compound, case, method, remark, "formation energy shift for q = +1 at E_F = E_V under +2% in-plane biaxial strain on (001), energetically preferred orientation [meV]"
c-BN, "Mg–C complex (Mg_B–C_B), ground-state structure at each charge state q", HSE, a charge isn't stable at this strain; not checked against measurements, -584